Q: What does r²SCAN on HSE06 geometries give for the Cd_Ga–Sc_Ga center in gallium nitride (spin-1/2 center with charge 0, near-Cs symmetry)?
A: The spin population summed over all Cd atoms is 0.04 electrons, the spin population summed over all Ga atoms is -0.03 electrons, the spin population summed over all N atoms is 0.99 electrons and the spin population summed over all Sc atoms is 0.01 electrons.